| Compound | Symmetry | Method | Heat of formation [eV atom⁻¹] |
|---|---|---|---|
| K3MgPu2O9 | P-3m1 | r²SCAN | -2.5 |
| Sr2InGaSe5 | Cmc21 | r2SCAN+rVV10 | -1.5 |
| LaOsSi | P4/nmm | r²SCAN | -0.7 |
| Ca7N9V3 | P21/m | r²SCAN | -1.3 |
| C2H4N8O2Rb2 | P21/c | r2SCAN+rVV10 | -0.5 |
| AlAu3 | Pmmn | r²SCAN | -0.2 |
| MgFeRh2 | P4/mmm | r²SCAN | -0.4 |
| NiPtZn2 | I4/mmm | r²SCAN | -0.5 |
| K3Tl2AgCl6 | C2/m | r2SCAN+rVV10 | -1.6 |
| FeHfO6Tl2 | R3 | r2SCAN+U | -1.8 |
| Br8IrPb2 | P-1 | r2SCAN+rVV10 | -0.7 |
| C16H28N2NiO10S4 | P-1 | r2SCAN+rVV10 | -0.5 |
| InPd2Sc4Zn | R-3m | r²SCAN | -0.7 |
| BFe2Rh6 | Fm-3m | r²SCAN | -0.2 |
| Ni12Sn3W | P4/mmm | r²SCAN | -0.1 |
| PdZn2Zr3 | P4/mmm | r²SCAN | -0.4 |
| AlLi5Ni4O10 | P1 | r2SCAN+U | -1.8 |
| AlGaNi2Rh2Ti2 | P-4m2 | r²SCAN | -0.8 |
| Ga4La2Sr | Immm | r²SCAN | -0.6 |
| Ba3GaSr | P42/mnm | r²SCAN | -0.2 |
| C20H32CdN4O6S2 | P-1 | r2SCAN+rVV10 | -0.3 |
| Mg4MnN8Nb3 | R-3m | r²SCAN | -1.1 |
| Cu2Zn | I41/amd | r²SCAN | -0.1 |
| Ca5N6Ti2 | P-1 | r²SCAN | -1.4 |
| CaSrZn | P4/nmm | r²SCAN | -0.1 |
| AgHf2NZr | P4/mmm | r²SCAN | -0.8 |
| I8K2Nb | C2/m | r2SCAN+rVV10 | -0.8 |
| Cr2Li2O6Sn | Cmce | r2SCAN+U | -2.2 |
| Ag2Mg9Sr3 | Immm | r²SCAN | -0.1 |
| Zr4Ir3Pd | Pm | r²SCAN | -0.9 |
| Fr2LiPuBr6 | Fm-3m | r2SCAN+rVV10 | -2.0 |
| F12Mn3Rb4Sr | Im-3m | r2SCAN+U | -3.2 |